First-principles data

| Compound | Space group | System | Theory | Result |
|---|---|---|---|---|
| ScRh4In3 | Pmmm, #47 | +3% axial strain in the [010] direction | r2SCAN | longest Rh–X distance (X = first-shell neighbor) 3.297 Å; mean transverse normal strain -0.952 % |
| Sc3CoRh2Pt6 | C2/m | -2.4% biaxial strain in the (001) plane | r2SCAN | longest Rh–X distance (X = first-shell neighbor) 2.855 Å; relative change in the (001) interplanar spacing 1.555 % |
| Rh3ReAs4 | Pm, #6 | -2% (001) biaxial strain | r2SCAN | longest Rh–X distance (X = first-shell neighbor) 3.104 Å; relative change in the (001) interplanar spacing 2.265 % |
| Co4RhNiAl6 | Imm2, #44 | -0.5% axial strain in the [001] direction | PBEsol | longest Rh–X distance (X = first-shell neighbor) 2.865 Å; mean transverse normal strain 0.151 % |
| RhSn | Pnma, #62 | -1.2% (100) biaxial strain | r2SCAN | longest Rh–X distance (X = first-shell neighbor) 2.988 Å; relative change in the (100) interplanar spacing 1.196 % |
| Rh3Ni7 | C2/m, #12 | +1% (100) biaxial strain | PBEsol | longest Rh–X distance (X = first-shell neighbor) 2.593 Å; relative change in the (100) interplanar spacing -0.688 % |
| Rh5Cu2 | Immm, #71 | -2.4% axial strain in the [001] direction | r2SCAN | longest Rh–X distance (X = first-shell neighbor) 2.689 Å; mean transverse normal strain 0.784 % |
| Rh4CuAl3 | Pmmm | - | r2SCAN | longest Rh–X distance (X = first-shell neighbor) 2.996 Å |